HfZrO4 in Pc, Al on Zr's site next to a vacancy of O, polar orthorhombic phase, Hf and Zr in alternate (001) planes, charge 0, spin 1/2, on the O site with 2 Hf and 2 Zr at a mean 2.19 Å, about C1 symmetry, nucleus: Al with 6 O at 1.90 to 2.14 Å, part of the defect, 3.8 Å from the atom with the most spin by PBEsol on HSE06 geometries (remark: the isotropic part lacks core polarization) -> ²⁷Al isotropic hyperfine coupling constant 0.52 MHz, axial part b of the aluminum-27 hyperfine interaction (A∥ = A_iso + 2b) 0.38 MHz
O vacancy with added H near the interface of orthorhombic HfO2(100) on amorphous SiO2, in orthorhombic HfO2, 0.7 Å from interface 1 by HSE06 hybrid DFT (remark: one site in one model) -> spin-only total magnetic moment of the supercell, charge state -1 0.00 Bohr magnetons, shortest interatomic distance from the H atom to a bonded neighbour, Hf, charge state -1 1.933 Å, IAO partial charge on H (charge state -1) -0.31 e
aqueous cleavage of the Si-O bond of Si(OH)3-OSO2OH (a cluster model of SiO2 in sulfuric acid) by water (helped by NH3), with 3 extra explicit water molecules and 1 M etchant, via an associative route other than the lowest route identified by ωB97M-V/C-PCM//B3LYP-D4 (remark: this method missed its lab check) -> Gibbs free energy barrier at 25 °C (largest rise from the reactants or any preceding minimum) 54.1 kJ/mol
the reaction SiH3CH3* → CH3* + SiH3* on Si-terminated NiSi2(111) precovered with 5.2 CH2CHCH2 per nm², 1.15 nm² cell by r²SCAN+rVV10//rev-vdW-DF2 (remark: not checked against measurements; the surface itself rearranges; the layer has a lower arrangement that the search missed; the search may have missed a lower arrangement of the layer) -> energy change of the surface reaction, each species adsorbed on its own -0.12 eV
W diffusion along the Σ11 (332)[1-10] symmetric tilt grain boundary in bcc Mo by DFT (PBEsol) (remark: the same calculation in r2SCAN missed its lab check) -> [1-10] diffusion activation energy, migration plus any defect formation 3.39 eV, [11-3] diffusion activation energy, migration plus any defect formation 2.97 eV, activation energy in the easiest direction minus the bulk value -1.50 eV, Qgb,min − Q_bulk + E_seg -1.49 eV
Ni(EtCp) adsorbed on Ni/Si-terminated NiSi(111) precovered with 1.3 (EtCp) per nm², lateral cell area: 1.54 nm² by RPBE//rev-vdW-DF2 (remark: the same calculation in rev-vdW-DF2 missed its lab check on clean surfaces; the clean surface's cell may differ in width) -> adsorption energy difference from the bare surface (positive if weaker) 0.55 eV
non-crystalline In–Ga–Zn oxide with [In]:[Ga]:[Zn] = 1:3:2, O atom (bonded to 1 In and 2 Ga; 2.84 Å from the defect) at an O vacancy (charge 0; the missing O was bonded to 1 In and 2 Ga; nearest metals Ga at 1.6 Å, Ga at 1.8 Å, In at 2.5 Å, Ga at 3.0 Å and Zn at 3.2 Å) by HSE06 on r²SCAN geometries (remark: such values missed their lab check; a learned potential made the glass) -> nuclear quadrupole coupling constant C_Q of ¹⁷O 4.78 MHz
GeH2Cl2 + BH3 → GeH3Cl + BH2Cl TS (ligand exchange, gas phase), singlet PES by ωB97X-D3(BJ) -> d(B–Cl) of the forming bond 1.99 Å, Mayer bond order of the forming B-Cl bond 0.71
amorphous AlOF, ligand transfer F* + HI → I* + HF, which hands I to a top Al atom (originally bonded to 4 F and 2 O), 1.39 nm² cell by HSE06-D3(BJ)//r²SCAN+rVV10 (remark: not checked against measurements; one site of one small amorphous model; the starting site has a lower form) -> binding energy of the reactant on the surface before reaction (negative if bound) -0.77 eV, reaction energy ΔE = E(separated products) − E(separated reactants) 0.25 eV, energy of reaction from the isolated reactants to the adsorbed products, without desorption 0.23 eV, desorption energy of the gaseous reaction product 0.02 eV
amorphous Ga-Zn-O with Ga:Zn = 1:1, O atom (neighbours Ga at 1.89 Å (which has 5 O), Ga at 1.91 Å (5 O), Zn at 2.09 Å (4 O), Zn at 2.32 Å (5 O); 3.71 Å from the defect) at an O vacancy (charge +2; the missing O was bonded to 1 Ga and 3 Zn; nearest metals Ga at 2.1 Å, Zn at 2.7 Å, Zn at 2.8 Å, Zn at 2.9 Å and Ga at 3.2 Å) by HSE06 on r²SCAN geometries (remark: such values missed their lab check; a learned potential made the glass; includes a lasting rearrangement of the glass; the sign means little, as η is near 1) -> nuclear quadrupole coupling constant C_Q of ¹⁷O 5.04 MHz, ηQ 0.92
amorphous In-Ga-O with In:Ga = 1:1, O atom (bonded to 3 In at 2.03 to 2.10 Å), non-defective cell, melt-quench realization 5 by r2SCAN meta-GGA (remark: such values missed their lab check; a learned potential made the glass) -> nuclear quadrupole coupling constant C_Q of ¹⁷O 4.38 MHz, ηQ 0.85
Pd in Fm-3m, one fluorine atom captured by a single vacancy, F coordinated by 12 Pd, vacancy formation energy included, F from HF releasing H2 by r²SCAN+rVV10 on rescaled r²SCAN geometries (remark: not checked against measurements; run without spin, though r2SCAN would give the crystal moments) -> solution energy without ZPE correction 2.68 eV, ΔE_sol (with r2SCAN ZPE correction) 2.58 eV
LaAlO3 in the amorphous state, one Kr atom, at one cell's bottleneck, in a ring of 5 Al and 5 O atoms, centred 1.62 Å from the nearest atom of the undisturbed glass, closest contact Kr to O 2.56 Å by r²SCAN on r²SCAN+rVV10 geometries (remark: not checked against measurements; a learned potential made the glass; bonds of the glass change; a lower path may be missing; the energy may include a settling of the glass) -> overall diffusion barrier along the optimal minimum-energy path (MEP) through the glass, referenced to the lowest-energy site 3.60 eV
gaseous VO2Br, name: bromodioxovanadium by binary-encounter-Bethe (BEB) theory on G0W0 levels//ωB97X-D3(BJ) (remark: not checked against measurements) -> peak electron-impact TICS 10.3 Å², electron energy at the ionization cross section maximum 81 eV
Si-I, (Sn_Si + Te_Si) complex, charge +1, spin 1/2, about C3v symmetry, nucleus: Te with 3 Si at 2.62 to 2.63 Å and 1 Sn at 2.83 Å, part of the defect, 2.62 Å from the atom with the most spin by HSE06 hybrid DFT (remark: probably depends on the cell's size; the isotropic part lacks core polarization; in a test radical the isotropic part was over 25% off the all-electron value) -> isotropic hyperfine constant a_iso of tellurium-125 -3197 MHz, anisotropic ¹²⁵Te hyperfine constant b (A∥ = a + 2b) -17.1 MHz
reaction Ti(CH3)2(Cp)* → Ti(CH3)(Cp)* + CH3* on Si-terminated TiSi(210) (axes b < c < a) by harmonic transition-state theory on RPBE//rev-vdW-DF2 -> log10 of the forward rate coefficient in s⁻¹ at 200 °C 6.7, log10 of the forward rate coefficient in s⁻¹ at 300 °C 7.8, log10 of the forward rate coefficient in s⁻¹ at 400 °C 8.6, log10 of the site-normalized backward rate constant in s⁻¹ at unit coverages, 300 °C 5.5
zinc-blende GaAs in F-43m, Cd_Ga defect, charge -1, atom: Ga with 4 As at 2.41 to 2.47 Å, 4.0 Å from the defect by PBEsol ΔSCF on r²SCAN geometries (remark: such values missed their lab check, which had only other elements; one k-point can split like atoms by about 0.3 eV) -> EB(Ga 2p) − EB(Ga 2p, perfect crystal) -0.26 eV
solid Fe(C10H14O2)(CO)3 (C10H14O2 has SMILES CC(=O)OC1=CCC(C)(C)C=C1), molecular crystal, space group P21/c, Z = 4 in the primitive cell by r²SCAN-D4//rev-vdW-DF2 (remark: the same calculation in rev-vdW-DF2 missed its lab check on differences between like compounds) -> static energy of sublimation ΔE_sub, phonons and molecular vibrations excluded 98.2 kJ/mol, sublimation enthalpy at 298 K from the static energy with a −2RT correction 93.2 kJ/mol, DFT-D4 dispersion term in the electronic sublimation energy 59.2 kJ/mol
amorphous InGaZnO4 of low density (5.24 g/cm³), Zn atom (with a share of the trapped electrons; neighbours O at 1.94, 1.97 and 2.12 Å; nearest metal Ga at 2.47 Å; 1.73 Å from the defect) at an O vacancy holding one H (charge -1; as H on metal; the missing O was bonded to 1 In, 1 Ga and 1 Zn; nearest metals Ga at 1.5 Å, Zn at 1.7 Å, In at 2.3 Å, Zn at 3.0 Å and Zn at 3.3 Å) by LAK ΔSCF on r²SCAN geometries (remark: not checked against measurements; a learned potential made the glass; it may ionize in a larger cell; metals trap two of the electrons, and in HSE06 such forms are almost never as stable as charge +1; without the cell's charged background, about 0.2 eV higher per unit of positive charge) -> Zn 2p XPS binding energy shift vs. the mean over Zn atoms in the defect-free film -0.60 eV
RhCp(C2H4)2/Si3H8 thermal ALD process for RhSi on Si-terminated RhSi(011) (MnP type, b < a < c setting), doses: 10 Pa for 2 s then 100 Pa for 10 s, with 5 s purges by a mean-field microkinetic model on RPBE//rev-vdW-DF2 (worse than guessing on published processes) (remark: this model missed its lab check; the model has no sink for the precursor's carbon, so any that stays limits growth; no growth of RhSi; that may be false, as this functional puts deposition too far uphill; not yet steady) -> net areal density of Rh atoms added per cycle at 100 °C 0.00 atoms/nm², net areal density of Si atoms added per cycle at 100 °C 0.00 atoms/nm²
(110) surface of germanium with every outermost atom terminated by a single hydrogen atom, etch step (*Ge)(*GeH)GeF2 + HF(g) + HF(g) → (*GeH)GeF3 + *GeH + HF(g) (HF breaking the Ge-Ge back bond, with a second HF as the proton's relay; once the site has reacted with 1 HF), 1.36 nm² slab model by transition-state theory on HSE06-D3(BJ)//r²SCAN+rVV10 with a ωB97M-V cluster correction (remark: r2SCAN+rVV10 missed its lab check on barriers; a higher saddle may lie on the way; the relay never takes the proton) -> decadic logarithm of the barrier-crossing rate constant in s⁻¹ from the adsorbed state at 25 °C -18.3, decadic logarithm of the barrier-crossing rate constant in s⁻¹ from the adsorbed state at 250 °C -5.0, decadic logarithm of the barrier-crossing rate constant in s⁻¹ from the adsorbed state at 600 °C 2.0
fluorite CaF2, Sn_i defect, in the lowest-energy configuration along its migration path by DFT (PBEsol) (remark: depends on the cell's size; a rival form or path lies close; not checked against measurements) -> min eig(Pij), elastic dipole tensor, q = +2, EF − E_VBM = 0 (positive for expansion) 15.8 eV, intermediate principal double-force moment of the defect (elastic dipole, positive = expansive), charge +2, Fermi level at the top of the valence band 15.8 eV, largest elastic dipole eigenvalue at charge +2, Fermi energy at the valence-band maximum (positive if the lattice expands) 17.4 eV
substitutional P on the Si site at the CoSi2(111)/3C-SiC(111) coincidence interface (both sides Si-terminated), interfacial solute density of one atom per 1.10 nm², 9:13 surface cells in coincidence at 13.9°, SiC side strained by 1.5% and 1.5% by r2SCAN meta-GGA (remark: this method missed its lab check; an idealized interface, with no sites tried inside the SiC) -> change in ideal work of separation per segregant atom, Rice-Wang thermodynamic model, segregant on the CoSi2 fracture surface (negative if embrittling) -0.22 eV, shift in the work of separation per unit interface area due to segregation, for cleavage leaving the solute on CoSi2 -0.03 J m⁻²
bare ZrN(100) following iodine adsorption, 7.2 × 10¹⁴ cm⁻² I added, reaction HI(g) → I(surface) + 1/2 H2(g), A = 0.84 nm² per surface cell by r²SCAN+rVV10 (remark: not checked against measurements) -> mean reaction energy between zero coverage and this coverage -2.04 eV
reaction of HF with the hafnium silicate model compound Hf(OH)3-OSi(OH)3 to break the Hf–O bond under aqueous conditions, 3 additional explicit waters, etchant concentration 1 mol/L, via initial coordination of the entering group to the metal by LC-ωPBE-D3(BJ)/SMD//B3LYP-D4 (remark: this method missed its lab check; the change with temperature is unreliable; the metal has fewer neighbors than in many solids, so may react far more easily than its film; the metal may hold too few waters; ωB97M-V's barriers on metals are below measured ones; forms with a further bridge, which can be much lower, were left out) -> log10 of the per-bond transition state theory rate in s⁻¹ at 80 °C in 1 M etchant 4.2
the reaction AlClF2* → AlF2* + Cl* on Al-terminated Ni2Al3(10-11) by r²SCAN+rVV10//rev-vdW-DF2 (remark: this method puts whole depositions too far uphill) -> energy change of the surface reaction, each species adsorbed on its own 0.29 eV
α-quartz SiO2 in P3_221, (Hf_Si + Sn_Si) complex, charge -1, spin 1/2, about C1 symmetry, nucleus: Hf with 4 O at 1.87 to 1.94 Å, part of the defect, 3.49 Å from the atom with the most spin by HSE06 hybrid DFT (remark: a lower, rearranged state exists; the isotropic part lacks core polarization) -> ¹⁷⁷Hf Fermi contact hyperfine interaction 7.10 MHz, axial part (A∥ − A_iso)/2 of the ¹⁷⁷Hf hyperfine tensor 0.23 MHz
amorphous Si3N4 terminated with 4.3 F atoms and 4.3 NH groups per nm², etch step (*N)3SiF + CF4(g) → (*N)2SiF2 + *N(CF3) (CF4 breaking the Si-N back bond), Si site with initial bond lengths Si-F 1.58 Å and Si-N 1.73, 1.77, 1.80 Å, breaking the 1.73 Å bond, 1.16 nm² cell by RPBE//r²SCAN+rVV10 (remark: not checked against measurements; its edge-sharing tetrahedra may be unusually reactive; one patch of a glass that a learned potential made; one site of one small amorphous model; the surface is metastable, as it has a lower form) -> ΔE (separated reactants → product) 1.71 eV
gaseous AlH2(nPr), name: dihydrido(propyl)aluminium by G0W0@ωB97X-D3(BJ)//ωB97X-D3(BJ) (remark: not checked against measurements) -> vertical ionization energy from occupied level 8 (counted from the HOMO, degenerate levels as one) 15.3 eV, vertical ionization energy from occupied level 9 (counted from the HOMO, degenerate levels as one) 15.9 eV, vertical ionization energy from occupied level 10 (counted from the HOMO, degenerate levels as one) 19.4 eV, vertical ionization energy from occupied level 11 (counted from the HOMO, degenerate levels as one) 22.0 eV, vertical ionization energy from occupied level 12 (counted from the HOMO, degenerate levels as one) 24.9 eV
non-crystalline In–Ga–Zn oxide with [In]:[Ga]:[Zn] = 4:1:1, O atom (bonded to 3 In and 1 Ga at 1.93 to 2.24 Å), non-defective cell, melt-quench realization 5 by r2SCAN meta-GGA (remark: such values missed their lab check; a learned potential made the glass; the sign means little, as η is near 1) -> nuclear quadrupole coupling constant C_Q of ¹⁷O 1.80 MHz, ηQ 0.93
Zr_Mo–H_ad complex in free-standing monolayer 2H-MoSe2 by HSE06 hybrid DFT -> stable charge state at midgap Fermi level -1 e, highest accessible stable charge state q 0.00 e, stable charge state, min. -1 e
4H-SiC, (Be_Si + O_i) complex, minimum-energy configuration at every charge state by HSEsol (remark: not checked against measurements) -> V_rel (q = 0) 4.4 Å3, strain derivative of the formation energy in charge state 0 under tensile biaxial strain in the (001) plane -65 meV/%, lowest slope of formation energy vs. tensile strain among defect orientations, uniaxial stress along [100], charge 0 -103 meV/%, dE_f/dε for uniaxial stress ∥ [100] (ε > 0 in tension, q = 0, max. over orientations) 131 meV/%